RPBE run on lone Na ad-atom on Rh(111) (remark: the same calculation in r2SCAN+rVV10 missed its lab check on metal adatoms) finished: adatom adsorption energy, E_ads = E(slab+atom) − E(slab) − E(atom) = -2.135 eV